Calculated properties

According to DD-PBE0 on HSE06 geometries, a P substitutional on N next to a vacant N site (PN–VN) in wurtzite GaN (P63mc, no. 186) (charge 0, spin 1/2, about Cs symmetry, nucleus: Ga with 4 N at 1.94 to 1.96 Å, 5.57 Å from the atom with the most spin, mean of 2 alike) (remark: the isotropic part lacks core polarization) has an isotropic hf interaction constant a of ⁶⁹Ga of 37.8 MHz and an anisotropic part (A∥ − a_iso)/2 of the ⁶⁹Ga hyperfine interaction of 1.78 MHz. According to r²SCAN on HSE06 geometries, an Al substitutional on Ga next to a vacant Zn site (AlGa–VZn) in monoclinic InGaZnO4 (P2/m, no. 10) (Ga and Zn ordered in rows, charge -1, spin 1/2, about C1 symmetry, nucleus: Ga with 5 O at 1.87 to 2.15 Å, 1.9 Å from the atom with the most spin) (remark: this charge is never the stable one; the isotropic part lacks core polarization; in a test radical the isotropic part was over 25% off the all-electron value) has an isotropic hf interaction constant a of ⁶⁹Ga of -96.8 MHz and an anisotropic part (A∥ − a_iso)/2 of the ⁶⁹Ga hyperfine interaction of -1.21 MHz. At the r²SCAN on HSE06 geometries level, a C substitutional on O next to a H interstitial defect (C_O–H_i) in beta-Ga2O3 (C2/m, no. 12) (charge 0, spin 1/2, on the O site with 3 Ga at a mean 1.91 Å, about Cs symmetry, nucleus: Ga with 5 O at 1.94 to 2.08 Å and 1 C at 2.09 Å, 2.09 Å from the atom with the most spin, mean of 2 alike) (remark: this charge is never the stable one; the isotropic part lacks core polarization; in a test radical the isotropic part was over 25% off the all-electron value) shows an isotropic hf interaction constant a of ⁶⁹Ga of 156 MHz and an anisotropic part (A∥ − a_iso)/2 of the ⁶⁹Ga hyperfine interaction of 24.8 MHz. According to r²SCAN on HSE06 geometries, a vacant Ga site (VGa) in cubic GaAs (charge -2, spin 1/2, about C3v symmetry, nucleus: Ga with 4 As at 2.43 to 2.48 Å, 4.61 Å from the atom with the most spin, mean of 6 alike) (remark: sensitive to the k-mesh; rough, as it's sensitive to the k-mesh; the isotropic part lacks core polarization; in a test radical the isotropic part was over 25% off the all-electron value) has an isotropic hf interaction constant a of ⁶⁹Ga of -7.53 MHz and an anisotropic part (A∥ − a_iso)/2 of the ⁶⁹Ga hyperfine interaction of -0.19 MHz.